Calculated properties

Crystal; System; Functional; Remark; Result
amorphous SiO2 with 4.1 OH/nm²; reaction O-H* + Ir(MeCp)(chd) → O-Ir(chd)* + MeCpH (Ir(MeCp)(chd) = (1,3-cyclohexadiene)(methylcyclopentadienyl)iridium), A = 1.45 nm² per cell; ωB97M-V//r2SCAN+rVV10; "not checked against measurements; one patch of a glass that a learned potential made; the slab has a lower form"; "reaction energy to the adsorbed products, relative to the separated reactants -0.26 eV; E(separated products) − E(separated reactants) 1.18 eV; product desorption energy 1.44 eV"
Mo(cht)(CO)2*-decorated amorphous HfO2 (6.7 OH per nm²), made by Mo(cht)(CO)3 → Mo(cht)(CO)2* + CO; reaction Mo(cht)(CO)2* + H2 → MoH(CO)2(cht·H)*, A = 1.19 nm² per cell; rev-vdW-DF2//r2SCAN+rVV10; "not checked against measurements; one patch of a glass that a learned potential made; the precursor's own reaction is doubtful; the reference surface relaxed to a lower form; the surface rearranged as it relaxed"; energy of the adsorbed products relative to the separated reactants, with surface annealing 0.28 eV
clean Ru(0001) surface; "reaction Ru(acac)3 → C15H20O6Ru* + H* (by C-H scission; Ru(acac)3 = tris(acetylacetonato)ruthenium) at a full inhibitor layer of aniline (bound by aniline → C6H6N* + ½ H2; 1.9 per nm²), A = 1.57 nm² per cell"; r2SCAN+rVV10; not checked against measurements; reaction energy to the adsorbed products, relative to the separated reactants -1.56 eV
bare TiN(100) slab; "reaction GaCl3 → GaCl2* + Cl* at a full inhibitor layer of aniline (bound by aniline → C6H6N* + ½ H2; 4.5 per nm²), less one molecule per cell,, A = 1.78 nm² per cell"; optB88-vdW//r2SCAN+rVV10; not checked against measurements; reaction energy to the adsorbed products, relative to the separated reactants -2.60 eV